With ωB97M-V/SMD//B3LYP-D4, we obtain for aqueous HF₂⁻ etching of the Si–Si bond in Si(NH₂)₃-SiH₃, a cluster model of Si-rich nitride (microsolvated by 3 extra waters, 1 mol/L etchant, associative route) (remark: this method missed its lab check; probably overstates the barrier, as another protonated group would leave first; a lower path may exist) a gas-phase electronic part of the Gibbs energy barrier at 25 °C of 67.9 kJ/mol, a continuum solvation part of the Gibbs energy barrier at 25 °C of -4.3 kJ/mol, a zero-point part of the Gibbs energy barrier at 25 °C of -3.7 kJ/mol, a thermal enthalpy part of the Gibbs energy barrier at 25 °C of -1.2 kJ/mol and an entropic (-TΔS) part of the Gibbs energy barrier at 25 °C of 3.4 kJ/mol. With ωB97M-V/SMD//B3LYP-D4, we obtain for F⁻-induced Mo–O bond scission in the MoO₃ model cluster MoO₂(OH)-OMoO₂OH in water (no further explicit waters, etchant at 1 mol/L, a path on which the metal first binds the new group) (remark: this method missed its lab check; the vibrations don't confirm a saddle; the metal has fewer neighbors than in many solids, so may react far more easily than its film; the metal may hold too few waters; with so few waters the barrier may be far off; ωB97M-V's barriers on metals are below measured ones; forms with a further bridge, which can be much lower, were left out) a gas-phase electronic part of the Gibbs energy barrier at 25 °C of 11.6 kJ/mol, a continuum solvation part of the Gibbs energy barrier at 25 °C of 19.0 kJ/mol, a zero-point part of the Gibbs energy barrier at 25 °C of -8.9 kJ/mol, a thermal enthalpy part of the Gibbs energy barrier at 25 °C of -1.5 kJ/mol and an entropic (-TΔS) part of the Gibbs energy barrier at 25 °C of 2.6 kJ/mol. Calculations on Al-O bond breaking by H₃PO₄(aq) in Al₂O₃ modeled as an AlCl₂(H₂O)-OAl(OH)₂(H₂O) cluster (3 additional explicit water molecules, 1 M etchant, pathway in which the metal first binds the incoming group) with ωB97M-V/SMD//B3LYP-D4 (remark: this method missed its lab check; the metal has fewer neighbors than in many solids, so may react far more easily than its film; the metal may hold too few waters; ωB97M-V's barriers on metals are below measured ones; forms with a further bridge, which can be much lower, were left out) yield a gas-phase electronic part of the Gibbs energy barrier at 25 °C of 290.1 kJ/mol, a continuum solvation part of the Gibbs energy barrier at 25 °C of -267.7 kJ/mol, a zero-point part of the Gibbs energy barrier at 25 °C of 7.7 kJ/mol, a thermal enthalpy part of the Gibbs energy barrier at 25 °C of -3.3 kJ/mol and an entropic (-TΔS) part of the Gibbs energy barrier at 25 °C of 6.0 kJ/mol. Calculations on F⁻-induced Si–Si bond scission in the silicon model cluster SiH(SiH₃)₂–SiH₃ in water (A-type (associative) path, +1 explicit H2O, 1 M etchant) with ωB97M-V/SMD//B3LYP-D4 (remark: this method missed its lab check; with so few waters the barrier may be far off) yield a gas-phase electronic part of the Gibbs energy barrier at 25 °C of -92.8 kJ/mol, a continuum solvation part of the Gibbs energy barrier at 25 °C of 122.6 kJ/mol, a zero-point part of the Gibbs energy barrier at 25 °C of 1.0 kJ/mol, a thermal enthalpy part of the Gibbs energy barrier at 25 °C of 1.9 kJ/mol and an entropic (-TΔS) part of the Gibbs energy barrier at 25 °C of 38.6 kJ/mol. Calculations on the aqueous oxidation of the Si-H bond of SiH3-H by ClO⁻ (3 further explicit waters, etchant at 1 mol/L, multistep oxidation) with ωB97M-V/SMD//B3LYP-D4 (remark: this method missed its lab check; only the oxidant's O transfer was searched, and its Cl transfer may be much faster) yield a gas-phase electronic part of the Gibbs energy barrier at 25 °C of 16.0 kJ/mol, a continuum solvation part of the Gibbs energy barrier at 25 °C of 28.4 kJ/mol, a zero-point part of the Gibbs energy barrier at 25 °C of 6.7 kJ/mol, a thermal enthalpy part of the Gibbs energy barrier at 25 °C of -2.3 kJ/mol and an entropic (-TΔS) part of the Gibbs energy barrier at 25 °C of 44.9 kJ/mol. Calculations on the aqueous oxidation of the Si-Si bond of SiF-Si across the dimer of a nine-atom cage cut from Si(100) and capped with H (a cluster model of silicon) by HO2⁻ (3 extra explicit H2O, [etchant] = 1 M, multistep oxidation pathway) with ωB97M-V/SMD//B3LYP-D4 (remark: this method missed its lab check; rough, as its top isn't a saddle) yield a gas-phase electronic part of the Gibbs energy barrier at 25 °C of -68.9 kJ/mol, a continuum solvation part of the Gibbs energy barrier at 25 °C of 41.7 kJ/mol, a zero-point part of the Gibbs energy barrier at 25 °C of 2.1 kJ/mol, a thermal enthalpy part of the Gibbs energy barrier at 25 °C of 3.1 kJ/mol and an entropic (-TΔS) part of the Gibbs energy barrier at 25 °C of 48.1 kJ/mol. With ωB97M-V/SMD//B3LYP-D4, we obtain for the aqueous BF₂-OSi(OH)₃ + H2O reaction with H₃PO₄ assistance (B-O cleavage, borosilicate glass cluster model) (microsolvated by 3 extra waters, 1 mol/L etchant, associative route) (remark: this method missed its lab check; a deeper minimum may come first, from which it would be higher) a gas-phase electronic part of the Gibbs energy barrier at 25 °C of 4.4 kJ/mol, a continuum solvation part of the Gibbs energy barrier at 25 °C of 46.8 kJ/mol, a zero-point part of the Gibbs energy barrier at 25 °C of -3.6 kJ/mol, a thermal enthalpy part of the Gibbs energy barrier at 25 °C of 1.5 kJ/mol and an entropic (-TΔS) part of the Gibbs energy barrier at 25 °C of -4.8 kJ/mol. Calculations on Zr-O bond breaking by H2O in the water-solvated Zr(OH)₃-OZr(OH)₃ cluster model of ZrO₂ (hydrolytic cleavage in neat water with 4 additional explicit waters) with ωB97M-V/SMD//B3LYP-D4 (remark: this method missed its lab check; the metal has fewer neighbors than in many solids, so may react far more easily than its film; the metal may hold too few waters; ωB97M-V's barriers on metals are below measured ones; forms with a further bridge, which can be much lower, were left out) yield a gas-phase electronic part of the Gibbs energy barrier at 25 °C of 39.4 kJ/mol, a continuum solvation part of the Gibbs energy barrier at 25 °C of 15.6 kJ/mol, a zero-point part of the Gibbs energy barrier at 25 °C of -4.0 kJ/mol, a thermal enthalpy part of the Gibbs energy barrier at 25 °C of -1.7 kJ/mol and an entropic (-TΔS) part of the Gibbs energy barrier at 25 °C of 1.8 kJ/mol. With ωB97M-V/SMD//B3LYP-D4, we obtain for the aqueous cleavage of the Si-P bond of Si(OH)3-PH2 (a cluster model of phosphorus-doped silicon) by HF (microsolvated by 3 extra waters, 1 mol/L etchant, associative route) (remark: this method missed its lab check) a gas-phase electronic part of the Gibbs energy barrier at 25 °C of -5.1 kJ/mol, a continuum solvation part of the Gibbs energy barrier at 25 °C of 1.2 kJ/mol, a zero-point part of the Gibbs energy barrier at 25 °C of 10.8 kJ/mol, a thermal enthalpy part of the Gibbs energy barrier at 25 °C of -3.2 kJ/mol and an entropic (-TΔS) part of the Gibbs energy barrier at 25 °C of 57.0 kJ/mol. With ωB97M-V/SMD//B3LYP-D4, we obtain for the NH₃-promoted aqueous-phase hydrolysis of the Si-O linkage in the Si(OSiH₃)₃-OSiH₃ cluster representing SiO₂ (microsolvated by 3 extra waters, 1 mol/L etchant, associative route) (remark: this method missed its lab check) a gas-phase electronic part of the Gibbs energy barrier at 25 °C of -13.5 kJ/mol, a continuum solvation part of the Gibbs energy barrier at 25 °C of -3.3 kJ/mol, a zero-point part of the Gibbs energy barrier at 25 °C of 15.7 kJ/mol, a thermal enthalpy part of the Gibbs energy barrier at 25 °C of -6.8 kJ/mol and an entropic (-TΔS) part of the Gibbs energy barrier at 25 °C of 77.3 kJ/mol. Calculations on the aqueous cleavage of the Ti-N bond of Ti(OOH)(OH)2-NHTi(OH)3 (a cluster model of titanium nitride in peroxide) by HF (3 additional explicit water molecules, 1 M etchant, pathway in which the metal first binds the incoming group) with ωB97M-V/SMD//B3LYP-D4 (remark: this method missed its lab check; the metal has fewer neighbors than in many solids, so may react far more easily than its film; the metal may hold too few waters; ωB97M-V's barriers on metals are below measured ones; forms with a further bridge, which can be much lower, were left out) yield a gas-phase electronic part of the Gibbs energy barrier at 25 °C of -9.1 kJ/mol, a continuum solvation part of the Gibbs energy barrier at 25 °C of 49.3 kJ/mol, a zero-point part of the Gibbs energy barrier at 25 °C of -17.5 kJ/mol, a thermal enthalpy part of the Gibbs energy barrier at 25 °C of -1.1 kJ/mol and an entropic (-TΔS) part of the Gibbs energy barrier at 25 °C of 2.3 kJ/mol. With ωB97M-V/SMD//B3LYP-D4, we obtain for Ge-O bond breaking by HCl(aq) in GeO modeled as a Ge(OH)-OGeOH cluster (3 extra explicit H2O, [preassociated etchant] = 1 M, associative mechanism) (remark: this method missed its lab check) a gas-phase electronic part of the Gibbs energy barrier at 25 °C of 57.1 kJ/mol, a continuum solvation part of the Gibbs energy barrier at 25 °C of -21.0 kJ/mol, a zero-point part of the Gibbs energy barrier at 25 °C of -13.7 kJ/mol, a thermal enthalpy part of the Gibbs energy barrier at 25 °C of -0.5 kJ/mol and an entropic (-TΔS) part of the Gibbs energy barrier at 25 °C of 0.4 kJ/mol. Calculations on the NH₃-assisted oxidation by H₂O₂ in water of the Si-Ge bond in a SiH(OH)₂-GeH₃ cluster representing SiGe (+3 explicit H2O, [preassociated etchant] = 1 M, stepwise oxidation) with ωB97M-V/SMD//B3LYP-D4 (remark: this method missed its lab check; ωB97M-V's barriers for Ge and SiGe are far above those from measured etch rates) yield a gas-phase electronic part of the Gibbs energy barrier at 25 °C of -4.2 kJ/mol, a continuum solvation part of the Gibbs energy barrier at 25 °C of -13.8 kJ/mol, a zero-point part of the Gibbs energy barrier at 25 °C of 11.2 kJ/mol, a thermal enthalpy part of the Gibbs energy barrier at 25 °C of -2.8 kJ/mol and an entropic (-TΔS) part of the Gibbs energy barrier at 25 °C of 61.5 kJ/mol. Calculations on the reaction in water of the HF₂⁻ anion with the silicon nitride model compound Si(OH)₃-NH₂ to break the Si–N bond (microsolvated by 2 extra waters, 1 mol/L etchant, associative route) with ωB97M-V/SMD//B3LYP-D4 (remark: this method missed its lab check; ωB97M-V's Si-N barriers are far below those from measured etch rates) yield a gas-phase electronic part of the Gibbs energy barrier at 25 °C of 40.1 kJ/mol, a continuum solvation part of the Gibbs energy barrier at 25 °C of -71.7 kJ/mol, a zero-point part of the Gibbs energy barrier at 25 °C of 20.3 kJ/mol, a thermal enthalpy part of the Gibbs energy barrier at 25 °C of -2.9 kJ/mol and an entropic (-TΔS) part of the Gibbs energy barrier at 25 °C of 53.5 kJ/mol. With ωB97M-V/SMD//B3LYP-D4, we obtain for the aqueous oxidation of the Si-Si bond of Si(SiH3)3-SiH3 (a cluster model of silicon) by H2O2 with HF (3 further explicit waters, etchant at 1 mol/L, its parts already together, multistep oxidation) (remark: this method missed its lab check) a gas-phase electronic part of the Gibbs energy barrier at 25 °C of 126.1 kJ/mol, a continuum solvation part of the Gibbs energy barrier at 25 °C of -57.3 kJ/mol, a zero-point part of the Gibbs energy barrier at 25 °C of 0.5 kJ/mol, a thermal enthalpy part of the Gibbs energy barrier at 25 °C of 4.1 kJ/mol and an entropic (-TΔS) part of the Gibbs energy barrier at 25 °C of 43.9 kJ/mol. Calculations on the Si–H bond-breaking reaction of the model silicon cluster SiH(SiH₃)F-H with water in the aqueous phase (pure water, 3 explicit water molecules added, via the associative pathway) with ωB97M-V/SMD//B3LYP-D4 (remark: this method missed its lab check) yield a gas-phase electronic part of the Gibbs energy barrier at 25 °C of 57.8 kJ/mol, a continuum solvation part of the Gibbs energy barrier at 25 °C of -17.0 kJ/mol, a zero-point part of the Gibbs energy barrier at 25 °C of -7.8 kJ/mol, a thermal enthalpy part of the Gibbs energy barrier at 25 °C of -0.1 kJ/mol and an entropic (-TΔS) part of the Gibbs energy barrier at 25 °C of 39.9 kJ/mol. Calculations on the H₂O₂-induced oxidation in water of the Si–Sn linkage in a SiF₃–SnH₃ cluster representing SiGeSn (3 extra explicit H2O, [etchant] = 1 M, multistep oxidation pathway) with ωB97M-V/SMD//B3LYP-D4 (remark: this method missed its lab check; a lower path may exist) yield a gas-phase electronic part of the Gibbs energy barrier at 25 °C of 69.8 kJ/mol, a continuum solvation part of the Gibbs energy barrier at 25 °C of -65.7 kJ/mol, a zero-point part of the Gibbs energy barrier at 25 °C of 1.6 kJ/mol and a thermal enthalpy part of the Gibbs energy barrier at 25 °C of -4.4 kJ/mol. With ωB97M-V/SMD//B3LYP-D4, we obtain for the Ge(OH)F₂-GeH₃ + HF reaction in water (Ge-Ge cleavage, Ge cluster model) (microsolvated by 3 extra waters, 1 mol/L etchant, associative route) (remark: this method missed its lab check; ωB97M-V's barriers for Ge and SiGe are far above those from measured etch rates) a gas-phase electronic part of the Gibbs energy barrier at 25 °C of 124.4 kJ/mol, a continuum solvation part of the Gibbs energy barrier at 25 °C of 20.7 kJ/mol, a zero-point part of the Gibbs energy barrier at 25 °C of 0.0 kJ/mol, a thermal enthalpy part of the Gibbs energy barrier at 25 °C of -0.7 kJ/mol and an entropic (-TΔS) part of the Gibbs energy barrier at 25 °C of 54.8 kJ/mol. With ωB97M-V/SMD//B3LYP-D4, we obtain for the acetic acid-assisted hydrolysis of the Si-N bond of Si(NH₂)₃-N(SiH₃)₂ (a cluster model of silicon nitride) in aqueous solution (microsolvated by 3 extra waters, 1 mol/L etchant, associative route) (remark: this method missed its lab check; probably overstates the barrier, as another protonated group would leave first; ωB97M-V's Si-N barriers are far below those from measured etch rates) a gas-phase electronic part of the Gibbs energy barrier at 25 °C of 18.6 kJ/mol, a continuum solvation part of the Gibbs energy barrier at 25 °C of 55.0 kJ/mol, a zero-point part of the Gibbs energy barrier at 25 °C of -15.8 kJ/mol, a thermal enthalpy part of the Gibbs energy barrier at 25 °C of -1.2 kJ/mol and an entropic (-TΔS) part of the Gibbs energy barrier at 25 °C of 4.0 kJ/mol. With ωB97M-V/SMD//B3LYP-D4, we obtain for the aqueous cleavage of the Si-O bond of Si(C6H5)(OH)2-OSiH3 (a cluster model of a low-k film or a silane's monolayer) by OH⁻ (3 further explicit waters, etchant at 1 mol/L, associative path) (remark: this method missed its lab check) a gas-phase electronic part of the Gibbs energy barrier at 25 °C of 49.8 kJ/mol, a continuum solvation part of the Gibbs energy barrier at 25 °C of -0.7 kJ/mol, a zero-point part of the Gibbs energy barrier at 25 °C of -5.5 kJ/mol, a thermal enthalpy part of the Gibbs energy barrier at 25 °C of -0.9 kJ/mol and an entropic (-TΔS) part of the Gibbs energy barrier at 25 °C of 0.4 kJ/mol. Calculations on aqueous-phase In–N bond scission by HF + H₃O⁺ in the InN model cluster InF₂(H₂O)-NHIn(OH)₂(H₂O) (3 more waters included explicitly, 1 mol dm⁻³ etchant with its components already associated, metal first takes up the new ligand) with ωB97M-V/SMD//B3LYP-D4 (remark: this method missed its lab check; the metal has fewer neighbors than in many solids, so may react far more easily than its film; the metal may hold too few waters; ωB97M-V's barriers on metals are below measured ones; forms with a further bridge, which can be much lower, were left out) yield a gas-phase electronic part of the Gibbs energy barrier at 25 °C of 164.0 kJ/mol, a continuum solvation part of the Gibbs energy barrier at 25 °C of -84.0 kJ/mol, a zero-point part of the Gibbs energy barrier at 25 °C of -0.6 kJ/mol, a thermal enthalpy part of the Gibbs energy barrier at 25 °C of -4.7 kJ/mol and an entropic (-TΔS) part of the Gibbs energy barrier at 25 °C of 9.6 kJ/mol. Calculations on Si-O bond breaking by HF(aq) in SiO₂ modeled as a Si(OH)F₂-OSiH₃ cluster (no further explicit waters, etchant at 1 mol/L, associative path) with ωB97M-V/SMD//B3LYP-D4 (remark: this method missed its lab check) yield a gas-phase electronic part of the Gibbs energy barrier at 25 °C of 74.6 kJ/mol, a continuum solvation part of the Gibbs energy barrier at 25 °C of -15.6 kJ/mol, a zero-point part of the Gibbs energy barrier at 25 °C of 3.3 kJ/mol, a thermal enthalpy part of the Gibbs energy barrier at 25 °C of -3.9 kJ/mol and an entropic (-TΔS) part of the Gibbs energy barrier at 25 °C of 36.5 kJ/mol. Calculations on Mo–O bond cleavage in MoO₂(OH)-OMoO₂OH (MoO₃ cluster model) by acetic acid in aqueous solution (3 additional explicit water molecules, 1 M etchant, pathway in which the metal first binds the incoming group) with ωB97M-V/SMD//B3LYP-D4 (remark: this method missed its lab check; the metal has fewer neighbors than in many solids, so may react far more easily than its film; the metal may hold too few waters; ωB97M-V's barriers on metals are below measured ones; forms with a further bridge, which can be much lower, were left out) yield a gas-phase electronic part of the Gibbs energy barrier at 25 °C of 22.4 kJ/mol, a continuum solvation part of the Gibbs energy barrier at 25 °C of 29.2 kJ/mol, a zero-point part of the Gibbs energy barrier at 25 °C of -9.2 kJ/mol, a thermal enthalpy part of the Gibbs energy barrier at 25 °C of -1.2 kJ/mol and an entropic (-TΔS) part of the Gibbs energy barrier at 25 °C of 0.9 kJ/mol. With ωB97M-V/SMD//B3LYP-D4, we obtain for the SiH₃-SiH₃ silicon cluster model with its Si-Si bond oxidized by HO₂⁻ in aqueous solution (4 extra explicit H2O, [etchant] = 1 M, multistep oxidation pathway) (remark: this method missed its lab check) a gas-phase electronic part of the Gibbs energy barrier at 25 °C of -51.9 kJ/mol, a continuum solvation part of the Gibbs energy barrier at 25 °C of 63.8 kJ/mol, a zero-point part of the Gibbs energy barrier at 25 °C of 3.7 kJ/mol, a thermal enthalpy part of the Gibbs energy barrier at 25 °C of 2.5 kJ/mol and an entropic (-TΔS) part of the Gibbs energy barrier at 25 °C of 41.3 kJ/mol.